Simulation summary

Au2 Cu1 Sr1 (R-3m, No. 166) / HSE06 hybrid DFT / density of states within about 0.2 eV of the Fermi energy 0.226 states/eV per atom / Fermi-surface average of v_F 9.537 10⁵ m/s
Zr3As2, (001) film, about 10 Å thick, with Ti for the outermost Zr / DFT (PBEsol) / density of states within about 0.2 eV of the Fermi energy 0.814 states/eV per atom / spin polarisation in the vicinity of the Fermi level -2.46 % / maximum spin magnetic moment on a single atom 0.225 μB
Au1 Ni1 Pd2(110) (P4/mmm, No. 123), 5.9 Å thick film / GAM / density of states within about 0.2 eV of the Fermi energy 1.393 states/eV per atom / spin polarisation in the vicinity of the Fermi level -78.06 % / maximum spin magnetic moment on a single atom 1.004 μB
Ti3NSe (Cmcm) / DFT-LDA / density of states within about 0.2 eV of the Fermi energy 0.685 states/eV per atom
Al2 Sc1(10-10) (P6₃/mmc, No. 194), 13.8 Å thick film / HISS / density of states within about 0.2 eV of the Fermi energy 0.500 states/eV per atom
Mg2PdAl (P63/mmc), (0001) surface, 12.9 Å film / rev-vdW-DF2 (remark: doubtful) / density of states within about 0.2 eV of the Fermi energy 0.345 states/eV per atom
Ga2 Tb1 (P6/mmm, No. 191) / PBEsol+U+SOC / density of states within about 0.2 eV of the Fermi energy 0.467 states/eV per atom / maximum spin magnetic moment on a single atom 5.925 μB / largest magnitude of the atomic orbital moment μ_L 1.457 μB
Hf3 In3 Pd2(10-10) (P-62m, No. 189), 19.3 Å thick film / r2SCAN meta-GGA / density of states within about 0.2 eV of the Fermi energy 0.615 states/eV per atom